DFT results

| formula | system | functional | remark | greatest force pulling the Cl back [eV/Å] | rise of the Cl at the greatest force [Å] | angle of its flight from the normal (as the Cl comes clear) [degrees] | kinetic energy of its lateral motion (as the Cl comes clear) [eV] | kinetic energy of the slab (as the Cl comes clear) [eV] | largest displacement in the slab (as the Cl comes clear) [Å] |
|---|---|---|---|---|---|---|---|---|---|
| Cl-modified TiN(100) (N → 3 Cl, 2.8 per nm²), initially bare | recoil ejection of Cl from the surface, kick along the outward normal to the Cl atom, which has 3 Cl-Ti bonds to the surface and lies 1.02 Å below the highest atom, 0.71 nm² cell at 0 K, one trajectory after a recoil of 5.088 eV | r2SCAN molecular dynamics | the fragment may still share charge with the slab where its flight was stopped | 1.98 | 0.78 | 15 | 0.07 | 0.14 | 0.18 |
| HCl-treated Si(110) (starting termination of one H per top Si, uptake of 2.4 HCl per nm²) | recoil ejection of Cl from the surface, kick along the outward normal to the Cl atom, which has 1 Cl-Si bond to the surface and lies 1.01 Å below the highest atom, 1.25 nm² cell at 0 K, one trajectory after a recoil of 9.322 eV | r2SCAN molecular dynamics | - | 2.37 | 2.05 | 38 | 0.72 | 1.34 | 1.99 |